Simulation summary

Ir$_{54}$Ta$_{36}$N$_{10}$ in the amorphous state, melt-quenched / LDA on PBEsol geometries (remark: a learned potential made the glass) / DOS at E$_F$ 0.56 states/(eV atom)
CoSi (P213), free-standing 0.62 nm thick (110) film, 12 atomic layers, both faces Si-terminated and cut 0.58 Å above the next Co/Si layer, with 3.7 Cl atoms/nm² adsorbed in an ordered layer on the top face / r²SCAN (remark: magnetic here, unlike the bulk, perhaps spuriously; functionals differ widely on its moments) / DOS at E$_F$ per conductor atom 0.182 states/(eV atom)
PtAl (P2$_1$3), free-standing 3.1 nm thick (110) film, 54 atomic layers, both faces Al-terminated and cut 0.65 Å above the next Al/Pt layer / r²SCAN / DOS at E$_F$ 0.212 states/(eV atom)
Mo (Im$\bar{3}$m), randomly placed V atoms on Mo sites, 6.0 per 100 lattice sites / r²SCAN on PBEsol geometries / DOS at E$_F$ 0.48 states/(eV atom)
ZrSi$_2$ (Cmcm), free-standing 2.48 nm thick (010) film, 16 atomic layers, both faces Si-terminated and cut 2.14 Å above the next Zr layer / r²SCAN / DOS at E$_F$ 0.334 states/(eV atom)
Cu (Fm$\bar{3}$m), free-standing 1.14 nm thick (110) film, 9 atomic layers, with 5.5 F atoms/nm² adsorbed in an ordered layer on the top face / RPBE on rescaled r²SCAN geometries / DOS at E$_F$ per conductor atom 0.339 states/(eV atom)
Ti$_{36}$Al$_{24}$O$_{40}$ in the amorphous state, melt-quenched / LDA on PBEsol geometries (remark: its elements have begun to separate, so it may depend on the cell's size; not fully relaxed; a learned potential made the glass) / DOS at E$_F$ 0.51 states/(eV atom)
MoP (P$\bar{6}$m2), free-standing 0.65 nm thick (11-20) film, 4 atomic layers, with 5.6 O atoms/nm² adsorbed in an ordered layer on the top face / PBEsol on rescaled r²SCAN geometries (remark: a lower magnetic state may have been missed; functionals differ widely on its moments) / DOS at E$_F$ per conductor atom 0.580 states/(eV atom)
Al$_3$Ti (I4/mmm), antisite disorder, D022 structure, long-range order parameter 0.75, where 1 is ordered and 0 random, begun with parallel moments / LDA on PBEsol geometries (remark: relaxed without spin) / DOS at E$_F$ 0.50 states/(eV atom) / energy per atom relative to the perfect crystal 0.107 eV per atom
NbP (I4$_1$md), free-standing 1.21 nm diameter [100] nanowire, 24 atoms per repeat, as Nb12P12 / RPBE on rescaled r²SCAN geometries (remark: functionals differ widely on its moments; another spin state competes) / DOS at E$_F$ 0.519 states/(eV atom)
Pt2Al3 (P-3m1), free-standing 0.21 nm thick (01-12) film, 3 atomic layers / PBEsol on rescaled r²SCAN geometries / DOS at E$_F$ 0.368 states/(eV atom)
NiAl (Pm$\bar{3}$m), free-standing 1.94 nm diameter [110] nanowire, 102 atoms per repeat, as Al51Ni51 / r²SCAN / DOS at E$_F$ 0.475 states/(eV atom)
Al$_3$Ir (P6$_3$/mmc), free-standing 0.83 nm thick (10-10) film, 7 atomic layers, both faces Al-terminated / r²SCAN / DOS at E$_F$ 0.203 states/(eV atom)
Os$_2$Al$_3$ (I4/mmm), free-standing 0.63 nm diameter [100] nanowire, 7 atoms per repeat, as Al4Os3 / PBEsol on rescaled r²SCAN geometries (remark: functionals differ widely on its moments) / DOS at E$_F$ 1.08 states/(eV atom)
Mo$_{48}$Si$_{12}$N$_{40}$ in the amorphous state, melt-quenched / LDA on PBEsol geometries (remark: a learned potential made the glass) / DOS at E$_F$ 0.47 states/(eV atom)
Ta$_{45}$C$_{30}$N$_{25}$ in the amorphous state, melt-quenched / LDA on PBEsol geometries (remark: some light atoms bonded to each other; a learned potential made the glass) / DOS at E$_F$ 0.30 states/(eV atom)
Mo$_{36}$Si$_{24}$N$_{40}$ in the amorphous state, melt-quenched / LDA on PBEsol geometries (remark: a learned potential made the glass) / DOS at E$_F$ 0.38 states/(eV atom)
CoAl (Pm$\bar{3}$m), randomly placed Al atoms on Co sites, 6.1 per 100 lattice sites, or 12% of the Co sites, begun with parallel moments / LDA on PBEsol geometries / DOS at E$_F$ 0.59 states/(eV atom)
Cu$_3$Al (Pmmn), free-standing 0.94 nm diameter [100] nanowire, with the a axis shorter than b, 24 atoms per repeat, as Al6Cu18 / r²SCAN / DOS at E$_F$ 0.304 states/(eV atom)
Al (Fm$\bar{3}$m), randomly placed Ru atoms on Al sites, 2.9 per 100 lattice sites / GGA-PBEsol / DOS at E$_F$ 0.39 states/(eV atom)
CoSi2 (Fm-3m), randomly placed interstitial C atoms, 2.9 per 100 lattice sites, begun on the site that a learned potential chose / r²SCAN on PBEsol geometries (remark: the interstitials may not be on their most stable site; not fully relaxed) / DOS at E$_F$ 0.24 states/(eV atom)
PtAl2 (Fm-3m), free-standing 0.83 nm thick (110) film, 4 atomic layers / PBEsol on rescaled r²SCAN geometries / DOS at E$_F$ 0.424 states/(eV atom)
Au (Fm$\bar{3}$m), free-standing 0.71 nm thick (111) film, 3 atomic layers, with 6.8 Cl atoms/nm² adsorbed in an ordered layer on the top face / RPBE on rescaled r²SCAN geometries / DOS at E$_F$ per conductor atom 0.475 states/(eV atom)
RhAl (Pm$\bar{3}$m), randomly placed Si atoms on Al sites, 2.8 per 100 lattice sites, or 6% of the Al sites / r²SCAN on PBEsol geometries / DOS at E$_F$ 0.29 states/(eV atom)
amorphous Ru36Al54C10, melt-quenched / r²SCAN on PBEsol geometries (remark: some light atoms bonded to each other; not fully relaxed; a learned potential made the glass) / DOS at E$_F$ 0.32 states/(eV atom)
Rh (Fm$\bar{3}$m), randomly placed Ru atoms on Rh sites, 12.0 per 100 lattice sites / GGA-PBEsol / DOS at E$_F$ 1.1 states/(eV atom)
Co (P6$_3$/mmc), free-standing 1.19 nm thick (0001) film, 6 atomic layers, with 9.6 O atoms/nm² adsorbed in an ordered layer on the top face / RPBE on rescaled PBEsol geometries / DOS at E$_F$ per conductor atom 1.04 states/(eV atom)
LaSi$_2$ (I4$_1$/amd), randomly placed Si atoms on La sites, 6.2 per 100 lattice sites, or 19% of the La sites / GGA-PBEsol (remark: many defects may have changed form on relaxing; not fully relaxed) / DOS at E$_F$ 0.50 states/(eV atom)
Mo$_{30}$Si$_{45}$C$_{25}$ in the amorphous state, melt-quenched / LDA on PBEsol geometries (remark: some light atoms bonded to each other; a learned potential made the glass) / DOS at E$_F$ 0.39 states/(eV atom)
Pt$_2$Si (I4/mmm), free-standing 0.4 nm thick (001) film, 3 atomic layers, both faces Si-terminated / r²SCAN / DOS at E$_F$ 0.124 states/(eV atom)
W$_2$N (I4$_1$/amd), free-standing 0.43 nm thick (100) film, 2 atomic layers / r²SCAN / DOS at E$_F$ 0.731 states/(eV atom)
amorphous Ru72W18N10, melt-quenched / LDA on PBEsol geometries (remark: a learned potential made the glass) / DOS at E$_F$ 0.85 states/(eV atom)